First-principles data

hydroxyl-covered (0001) face of hexagonal La2O3 with an areal density of 10.0 OH nm⁻², reaction O-ZrCl3* + H2O → O-ZrCl2(OH)* + HCl (co-reactant's ligand exchange; following O-H* + ZrCl4 → O-ZrCl3* + HCl; the grafted Zr is bonded to one O and two OH of the surface), surface cell area 1.20 nm² / r2SCAN+rVV10 / Zr-O internuclear distance across the new bond in the optimized product structure: 2.07 Å